Simulation summary

Q: What does r²SCAN give for cubic NdPaO$_4$ (#227)?
A: The bulk modulus is 197 GPa.

Q: What does r2SCAN+rVV10 give for Zn2BeS3 (Cc)?
A: The calculated band gap is 3.66 eV.